We ran rev-vdW-DF2 on adsorbed CH₂CH₂I on Mo(110) with preadsorbed I at 5.3 atoms/nm² (1.12 nm² cell) (remark: the layer rearranges into a higher form than its reference, and a lower one may exist) and found that its net QTAIM charge on the adsorbate is -0.51 e, its adsorption-induced work function change is 0.44 eV and its highest unscaled harmonic adsorbate frequency ω_max is 3084 cm^-1.